| crystal | case | functional | remark | impurity segregation energy with respect to the substitutional position in bulk Cu (negative = attractive) [eV] |
|---|---|---|---|---|
| fcc Cu Σ11 (332)[1$\bar{1}$0] symmetric tilt grain boundary containing Co solute | substituting on the most open Cu site, one solute atom per 1.20 nm² | r2SCAN meta-GGA | this method missed its lab check | 0.07 |